compound, space group, case, theory, remark, surface energy [J/m2]
LN-type zinc metatitanate, -, (112̄0)-oriented surface, r²SCAN, -, 1.35
AgBi3, Imm2, (101) surface, r2SCAN+D4, perhaps lowered by a distortion, 0.44